crystal  symmetry  case  method  remark  result
Ag2Ti4O9  C2/m  Sr-for-Ag substitution, 4i site at (0.06, 0, 0.16)  r2SCAN with HSE06 band edges  further charges may be stable  no. of unpaired e⁻ (charge +1) 0.00; no. of unpaired e⁻ (charge 0) 1
BeZnSi2As4  I-4  As vacancy  r2SCAN with HSE06 band edges  -  no. of unpaired e⁻ (charge +1) 0.00; no. of unpaired e⁻ (charge 0) 1; no. of unpaired e⁻ (charge -1) 0.00
2H-WS2  -  Ni-for-W substitution  r2SCAN+rVV10 with HSE06 band edges  -  no. of unpaired e⁻ (charge 0) 0.00; no. of unpaired e⁻ (charge -1) 1; no. of unpaired e⁻ (charge -2) 0.00
MgZnO2  P3m1  N-for-O substitution, site at 0 0 0.61, multiplicity 1, Wyckoff letter a  r2SCAN with HSE06 band edges  -  no. of unpaired e⁻ (charge +1) 2; no. of unpaired e⁻ (charge 0) 1; no. of unpaired e⁻ (charge -1) 0.00
Al2Ge2O7  C2/c  Si-for-Al substitution  r2SCAN with HSE06 band edges  -  no. of unpaired e⁻ (charge +1) 0.00; no. of unpaired e⁻ (charge 0) 1; no. of unpaired e⁻ (charge -1) 0.00
Cs3Pr2PmS6  C2/m  Cs vacancy, 4g (0, 0.33, 0)  r2SCAN+rVV10 with HSE06 band edges  further charges may be stable  no. of unpaired e⁻ (charge 0) 1; no. of unpaired e⁻ (charge -1) 0.00
Mg2HgCdS4  I-42m  Cd vacancy  r2SCAN with HSE06 band edges  further charges may be stable  no. of unpaired e⁻ (charge +4) 0.00; no. of unpaired e⁻ (charge +3) 1; no. of unpaired e⁻ (charge +2) 0.00; no. of unpaired e⁻ (charge 0) 0.00; no. of unpaired e⁻ (charge -1) 1; no. of unpaired e⁻ (charge -2) 0.00
SrCa2Te3  Immm  Te self-interstitial  r2SCAN+rVV10 with HSE06 band edges  -  no. of unpaired e⁻ (charge +1) 1; no. of unpaired e⁻ (charge 0) 0.00
double perovskite Sr2MgMoO6  I4/m  Mo vacancy  r2SCAN with HSE06 band edges  further charges may be stable  no. of unpaired e⁻ (charge +4) 0.00; no. of unpaired e⁻ (charge +3) 1; no. of unpaired e⁻ (charge +2) 0.00; no. of unpaired e⁻ (charge -2) 0.00; no. of unpaired e⁻ (charge -6) 0.00
YWN3  P21/m  N self-interstitial  r2SCAN with HSE06 band edges  further charges may be stable  no. of unpaired e⁻ (charge +3) 0.00; no. of unpaired e⁻ (charge 0) 1; no. of unpaired e⁻ (charge -1) 0.00; no. of unpaired e⁻ (charge -3) 0.00
spinel MgSc2Se4  -  Zn-for-Sc substitution  r2SCAN with HSE06 band edges  further charges may be stable  no. of unpaired e⁻ (charge 0) 1; no. of unpaired e⁻ (charge -1) 0.00
clinopyroxene CaZnGe2O6  C2/c  Al on Ge's site  r2SCAN with HSE06 band edges  further charges may be stable  no. of unpaired e⁻ (charge +1) 0.00; no. of unpaired e⁻ (charge 0) 1; no. of unpaired e⁻ (charge -1) 0.00